First-principles data

We ran r2SCAN+rVV10 on RhI3 (space group C2/m) and found that its shear modulus is 12.7 GPa, its Young's modulus is 31.9 GPa, its ν is 0.26, its crystal density is 6.17 g/cm³, its bulk modulus −V(∂P/∂V) is 19.8 GPa and its universal anisotropy index A^U is 1.8. In experiments on it, the density is 6.4 g/cm³ (monoclinic, 298 K).

We ran r2SCAN meta-GGA on InZnZrMg (space group Pmmm) and found that its shear modulus is 57.8 GPa, its Young's modulus is 141 GPa, its ν is 0.22, its crystal density is 6.27 g/cm³, its bulk modulus −V(∂P/∂V) is 83.5 GPa and its universal anisotropy index A^U is 0.31.

We ran r2SCAN meta-GGA on GaIn3Ba3 (space group C2/m) and found that its shear modulus is 14.5 GPa, its Young's modulus is 36.9 GPa, its ν is 0.27, its crystal density is 5.39 g/cm³, its bulk modulus −V(∂P/∂V) is 26.5 GPa and its universal anisotropy index A^U is 1.5.

We ran r2SCAN+rVV10 on TiMnTe4 (space group C2/m) and found that its shear modulus is 16.4 GPa, its Young's modulus is 42.2 GPa, its ν is 0.29, its crystal density is 6.28 g/cm³, its bulk modulus −V(∂P/∂V) is 31.7 GPa and its universal anisotropy index A^U is 1.3.

When Ga12PdPr2 (space group P4/nbm) is calculated with r2SCAN meta-GGA, the shear modulus is 46.3 GPa, the Young's modulus is 116 GPa, the ν is 0.25, the crystal density is 7.07 g/cm³, the bulk modulus −V(∂P/∂V) is 76.7 GPa and the universal anisotropy index A^U is 0.18.

When NaCSO3Cl3·H2O (space group P2_1/c) is calculated with r2SCAN+rVV10, the shear modulus is 7.8 GPa, the Young's modulus is 20.3 GPa, the ν is 0.31, the crystal density is 2.22 g/cm³, the bulk modulus −V(∂P/∂V) is 16.7 GPa and the universal anisotropy index A^U is 0.98.

When Sc3Ge2 (space group P4/mbm) is calculated with r2SCAN meta-GGA, the shear modulus is 57.5 GPa, the Young's modulus is 143 GPa, the ν is 0.24, the crystal density is 4.65 g/cm³, the bulk modulus −V(∂P/∂V) is 91.4 GPa and the universal anisotropy index A^U is 0.67.

When BiSn5La8 (space group I-4) is calculated with r2SCAN meta-GGA, the shear modulus is 26.7 GPa, the Young's modulus is 68.0 GPa, the ν is 0.27, the crystal density is 6.65 g/cm³, the bulk modulus −V(∂P/∂V) is 49.4 GPa and the universal anisotropy index A^U is 0.18.

When wurtzite-stannite MgCu2SiSe4 is calculated with r2SCAN meta-GGA, the shear modulus is 25.5 GPa, the Young's modulus is 67.8 GPa, the ν is 0.33, the crystal density is 4.68 g/cm³, the bulk modulus −V(∂P/∂V) is 65.2 GPa and the universal anisotropy index A^U is 0.20. Experimentally, MgCu2SiSe4 (Pmn21) has a density of 4.676 g/cm³ (orthorhombic, single crystal, calculated from X-ray cell).

When Ni2LaSi (space group R-3m) is calculated with r2SCAN meta-GGA, the shear modulus is 28.4 GPa, the Young's modulus is 78.4 GPa, the ν is 0.38, the crystal density is 6.80 g/cm³, the bulk modulus −V(∂P/∂V) is 108 GPa and the universal anisotropy index A^U is 7.3.

We ran r2SCAN meta-GGA on InRu3Nb2 (space group P4/mmm) and found that its shear modulus is 76.4 GPa, its Young's modulus is 205 GPa, its ν is 0.34, its crystal density is 10.4 g/cm³, its bulk modulus −V(∂P/∂V) is 215 GPa and its universal anisotropy index A^U is 0.54.

We ran r2SCAN meta-GGA on L11 AgPt (space group R-3m) and found that its shear modulus is 58.6 GPa, its Young's modulus is 159 GPa, its ν is 0.35, its crystal density is 15.7 g/cm³, its bulk modulus −V(∂P/∂V) is 181 GPa and its universal anisotropy index A^U is 1.7.